{"formula": "hexagonal Ca3NBi", "sg": "P6_3/mmc, No. 194", "xc": "PBEsol", "calculated Eg [eV]": 0.37}
{"formula": "NiAu3", "sg": "P4/mmm", "case": "-3% biaxial strain in the (001) plane", "xc": "HSE06", "lowest ω_opt(Γ) (< 0 if imaginary) [1/cm]": 66.32}
{"formula": "rhombohedral NaSbSe2", "sg": "R-3m, No. 166", "case": "-1.5% biaxial strain in the (11-20) plane", "xc": "Hartree-Fock", "lowest ω_opt(Γ) (< 0 if imaginary) [1/cm]": -153.3}
{"formula": "hexagonal LiBa2AgP2", "sg": "P-6m2, No. 187", "xc": "PBEsol", "lowest ω_opt(Γ) (< 0 if imaginary) [1/cm]": 67.32}
{"formula": "monoclinic SnPbSi2CGe3", "sg": "Cm, No. 8", "xc": "SCAN+rVV10", "formation energy from the elements [eV atom⁻¹]": 0.36}
{"formula": "GeSi3C4", "sg": "P-4m2", "case": "+3% uniaxial strain along [001]", "xc": "r2SCAN", "E_strained − E_unstrained [meV/atom]": 10.01, "uniaxial tensile stress (negative in compression) [GPa]": 10.19}
{"formula": "tetragonal BaCu2P2", "sg": "I4/mmm, No. 139", "xc": "PBEsol", "average volume per atom [Å³ per atom]": 18.4}
{"formula": "trigonal Co2Al3", "sg": "P-3m1, No. 164", "xc": "LDA", "lowest ω_opt(Γ) (< 0 if imaginary) [1/cm]": 207.7}
{"formula": "triclinic Ta8MnMo", "sg": "P-1, No. 2", "xc": "TM", "N(E) within ~0.2 eV of EF [states/eV per atom]": 0.920}
{"formula": "MnFeSi8", "sg": "Cmmm", "xc": "HSE12", "calculated Eg [eV]": 0.00}
{"formula": "monoclinic InSbTe4", "sg": "C2/m, No. 12", "xc": "PBEsol", "incompressibility [GPa]": 54}
{"formula": "trigonal Ga2AlN2As", "sg": "P3m1, No. 156", "xc": "WC", "average volume per atom [Å³ per atom]": 14.6}
{"formula": "hexagonal HfZr2", "sg": "P6/mmm, No. 191", "case": "-0.5% biaxial strain in the (0001) plane", "xc": "PBEsol", "N(E) within ~0.2 eV of EF [states/eV per atom]": 0.761, "mean Fermi speed [10⁵ m/s]": 3.883, "E_strained − E_unstrained [meV/atom]": 0.816, "avg. in-plane stress (+ = tension) [GPa]": -1.233}
{"formula": "LuScB2O6", "sg": "R-3", "xc": "PET-OMAD-S (machine-learned potential)", "average volume per atom [Å³ per atom]": 10.7}
{"formula": "monoclinic Si2SeO3", "sg": "C2, No. 5", "xc": "PET-MAD-S 1.6 (machine-learned potential)", "remark": "doubtful: the cell and its end members may not have kept one structure", "energy relative to the composition-weighted average of SiO2 and SiSe2 in their I-42d forms [meV/atom]": 89.18}
{"formula": "hexagonal PtAg5", "sg": "P-6m2, No. 187", "xc": "HSE12s", "N(E) within ~0.2 eV of EF [states/eV per atom]": 0.253}